freestanding (001)-oriented Hf0.5Zr0.5O2 thin film 6 cation layers thick, cut from the ferroelectric orthorhombic Pca2_1 phase, polar along c, Hf and Zr ordered in alternate layers, positive face with 2 adsorbed H2O minus 1 H⁺, negative face with 2 adsorbed H2O plus 1 H⁺, all per 26 Å² | r2SCAN+rVV10 (remark: not checked against measurements) | bulk-normalized polar displacement at the slab center (component along the bulk polarization): 107 % | mid-film cation–anion polar displacement (in-plane magnitude): 0.005 Å | mid-slab polar offset of cations from anions in the direction of the positive surface: 0.311 Å
freestanding (101)-oriented HfO2 thin film 8 cation layers thick, cut from the ferroelectric orthorhombic Pca2_1 phase, polar axis along c, 3 O per surface replaced by 2 F each, per 36 Å² cell | r2SCAN+rVV10 (remark: not checked against measurements; it may have no barrier to the lower form; only metastable) | bulk-normalized polar displacement at the slab center (component along the bulk polarization): 55 % | mid-film cation–anion polar displacement (in-plane magnitude): 0.164 Å | mid-slab polar offset of cations from anions in the direction of the positive surface: 0.069 Å
a free-standing (111) film of 4 cation layers cut from polar orthorhombic (Pca21) ZrO2, polar axis c, 1×2 cell, with 1 × (O²⁻ added on the positive face and O²⁻ taken off on the negative face) per 92 Å² cell | r2SCAN+rVV10 (remark: not checked against measurements) | bulk-normalized polar displacement at the slab center (component along the bulk polarization): 100 % | mid-film cation–anion polar displacement (in-plane magnitude): 0.225 Å | mid-slab polar offset of cations from anions in the direction of the positive surface: 0.180 Å
isolated AlN(10-10) slab of 6 cation planes built from the P6_3mc wurtzite phase, 2×1 slab, coverage of 2 HCl per 31 Å² on each face | r2SCAN+rVV10 (remark: not checked against measurements) | bulk-normalized polar displacement at the slab center (component along the bulk polarization): 100 % | mid-film cation–anion polar displacement (in-plane magnitude): 0.588 Å | magnitude of the cation off-centring relative to the anions, perpendicular to the surface, at the centre of the film: 0.000 Å
a free-standing (11-20) film of 16 cation layers cut from wurtzite (P63mc) GaN, bare | r2SCAN+rVV10 (remark: not checked against measurements) | bulk-normalized polar displacement at the slab center (component along the bulk polarization): 100 % | mid-film cation–anion polar displacement (in-plane magnitude): 0.640 Å | magnitude of the cation off-centring relative to the anions, perpendicular to the surface, at the centre of the film: 0.000 Å
isolated ZnO(10-10) slab of 6 cation planes built from the P6_3mc wurtzite phase, 2×1 cell, with 2 × (O replaced by 2 F) on each face per 34 Å² cell | r2SCAN+rVV10 (remark: not checked against measurements) | bulk-normalized polar displacement at the slab center (component along the bulk polarization): 100 % | mid-film cation–anion polar displacement (in-plane magnitude): 0.626 Å | magnitude of the cation off-centring relative to the anions, perpendicular to the surface, at the centre of the film: 0.000 Å